| Formula | Symmetry | System | measured | Functional | Remark | Result |
|---|---|---|---|---|---|---|
| Cd2Mg3ZnO6 | P1 | - | - | MACE-MPA-0 (machine-learned potential) | - | transverse sound velocity v_t of the polycrystalline aggregate 2.599 km s⁻¹; Debye temperature derived from elastic moduli 363.6 K |
| Fe3Sn | P63/mmc | Ge substituting for Sn (Ge_{Sn}), 1 in 6 | - | PBEsol | - | electronic DOS in a window of about ±0.4 eV centered on the Fermi energy 0.771 states/eV per atom; spin polarisation near the Fermi level -24.48 %; total magnetization of the cell 38.85 μ_B; max. atomic spin moment m_s 2.188 μ_B |
| graphite (C) | P63/mmc | neutral H interstitial, 36-atom cell | - | rev-vdW-DF2 | - | maximum change in position of a host atom 0.268 Å |
| Co2ICl3 | - | sheet | - | optB86b-vdW | doubtful: it includes the strain energy of another functional's geometry | mixing energy relative to isostructural CoCl2 and CoI2 sheets 22.01 meV/atom |
| zinc-blende aluminum nitride | - | (1 1 0) surface plane, 9.3 Å film | AlN (P63mc): ionisation energy 9.5 eV (air-exposed epitaxial film, unchanged after sputter and anneal, synchrotron ARUPS) | r2SCAN | - | E_vac − E_VBM 5.91 eV |
| CaMgH4 | P21/m | - | - | PBE | - | a-axis lattice constant 5.864 Å; lattice parameter b 3.652 Å; unit-cell parameter c 6.110 Å; D_calc 1.765 g/cm^3; mean NN distance 2.016 Å; β angle of the conventional unit cell 100.3 degrees |
| Al2BN3 | Cmc21 | (100) surface, 4.5 Å film | - | r2SCAN+D4 | - | surface formation energy 3.18 J/m^2 |
| AlInP2 | P-4m2 | - | - | GFN1-xTB (tight binding) | - | enthalpy of mixing ΔH_mix from the F-43m end members AlP and InP -193.2 meV/atom |
| Ca2Pb3Sn2Sb | P-4m2 | - | - | RPBE | - | electronic DOS in a window of about ±0.4 eV centered on the Fermi energy 0.489 states/eV per atom |
| K6Cl5Br | P2/m | (1 1 0) surface plane, 3.9 Å film | - | HSE06 | - | E_vac − E_CBM 1.60 eV |
| CdZn4S4Se | Cm | - | - | PBEsol | - | a-axis lattice constant 6.723 Å; lattice parameter b 3.887 Å; unit-cell parameter c 16.16 Å; D_calc 4.614 g/cm^3; mean NN distance 2.349 Å; average distance between Se and its 4 nearest neighbours 2.420 Å |
| RuNi | C2/m | (1 0 0) surface plane, 12.5 Å film | - | PBE | - | electronic DOS in a window of about ±0.2 eV centered on the Fermi energy 1.311 states/eV per atom |